Q: What does SCAN give for CrLi₂NaO₄ (space group I4̄2m) (P = 10 GPa)?
A: The D(E) averaged from about 0.2 eV below to about 0.2 eV above EF is 0.364 states/eV per atom, the degree of spin polarisation around EF is 100 % and the largest atomic spin magnetic moment is 1.010 μ_B.

Task: estimate the MS2 result for TiAg2Al (space group Fm-3m).
Answer: D(E) averaged from about 0.2 eV below to about 0.2 eV above EF 0.490 states/eV per atom and Fermi velocity averaged over the Fermi surface 4.404 10⁵ m/s

Q: What does rev-vdW-DF2 give for SnHgS (space group Cmcm) (P = 0.5 GPa)?
A: The D(E) averaged from about 0.2 eV below to about 0.2 eV above EF is 0.092 states/eV per atom.

Task: estimate the r²SCAN result for TaFeLaBaO₆ (space group I4̄) (uniaxial strain ε = -1.6% along [100]) (remark: doubtful: the cells may be in different spin or electronic states, so their differences needn't come from the stated change).
Answer: D(E) averaged from about 0.2 eV below to about 0.2 eV above EF 0.324 states/eV per atom and largest atomic spin magnetic moment 3.583 μ_B

Task: estimate the vdW-DF-cx result for CuAg₇ (space group P4/mmm) (biaxially strained by -1% in the (110) plane).
Answer: D(E) averaged from about 0.2 eV below to about 0.2 eV above EF 0.276 states/eV per atom

Task: estimate the r²SCAN result for ordered MnAl₀.₅Ga₀.₅ (space group P4/mmm).
Answer: D(E) averaged from about 0.2 eV below to about 0.2 eV above EF 0.451 states/eV per atom, Fermi velocity averaged over the Fermi surface 5.650 10⁵ m/s, degree of spin polarisation around EF -37.08 %, VRH shear modulus G 87.54 GPa, E_VRH 210.9 GPa and elastic stiffness coefficient c11 218.4 GPa

Q: What does r²SCAN give for Ga₂FeCe (space group Cmcm)?
A: The D(E) averaged from about 0.2 eV below to about 0.2 eV above EF is 1.050 states/eV per atom.

Task: estimate the HSE result for Ru₂DyBP (space group Cmcm).
Answer: D(E) averaged from about 0.2 eV below to about 0.2 eV above EF 0.342 states/eV per atom, degree of spin polarisation around EF -1.71 % and largest atomic spin magnetic moment 5.016 μ_B